Computed values

GGA-PBE predicts that Nb2TaHfC4 (C2/m, no. 12) ((001) in-plane biaxial strain of -1%) has an electronic density of states near the Fermi level (within about 0.2 eV) of 0.309 states/eV per atom.
DFT-LDA predicts that a 2D form of TaS2 has an electronic density of states near the Fermi level (within about 0.2 eV) of 0.733 states/eV per atom.
revPBE predicts that beta-AlNi ((001) in-plane biaxial strain of +0.5%) has an electronic density of states near the Fermi level (within about 0.2 eV) of 0.432 states/eV per atom and a ⟨v_F⟩ of 7.138 10⁵ m/s.
GGA-PBE predicts that CoRuSi4 (R-3m, no. 166) (under 8 GPa) has an electronic density of states near the Fermi level (within about 0.2 eV) of 0.342 states/eV per atom.
WC gives Ti2ZrMoSi4 (Pmmm, no. 47) (fixed HfZrTi2Si4 cell) an electronic density of states near the Fermi level (within about 0.2 eV) of 0.594 states/eV per atom.
GGA-PBE gives Fe4TaCa (F-43m, no. 216) an electronic density of states near the Fermi level (within about 0.2 eV) of 0.733 states/eV per atom, a spin polarisation in the vicinity of the Fermi level of 17.47 % and a maximum local spin moment of 1.772 μ_B.
GGA-PBE predicts that W2RbO6 (Fm-3m, no. 225) ((001) in-plane biaxial strain of +3%) has an electronic density of states near the Fermi level (within about 0.2 eV) of 0.159 states/eV per atom.
GGA-PBEsol gives Mo2NbW (C2/m, no. 12) an electronic density of states near the Fermi level (within about 0.2 eV) of 0.451 states/eV per atom, a ⟨v_F⟩ of 7.462 10⁵ m/s, a direction-averaged Drude plasma frequency of 7.468 eV and a product of resistivity and electron mean free path, averaged over directions of 8.017 10⁻¹⁶ Ω m².
r²SCAN gives Ag2BeSiC2 (P-6m2, no. 187) an electronic density of states near the Fermi level (within about 0.2 eV) of 0.244 states/eV per atom.
SCAN gives CrWO6 (P4/mmm, no. 123) (remark: doubtful: the run may have ended in a false, metastable or unconverged electronic or spin state) an electronic density of states near the Fermi level (within about 0.2 eV) of 0.295 states/eV per atom and a maximum local spin moment of 0.493 μ_B.
GGA-PBEsol gives Co3Ti3GeSi2 (P-62m, no. 189) (under 12 GPa) an electronic density of states near the Fermi level (within about 0.2 eV) of 0.702 states/eV per atom.
SCAN gives CuNi (R-3m, no. 166) an electronic density of states near the Fermi level (within about 0.2 eV) of 0.788 states/eV per atom, a ⟨v_F⟩ of 3.749 10⁵ m/s, a spin polarisation in the vicinity of the Fermi level of -60.47 % and a maximum local spin moment of 0.700 μ_B.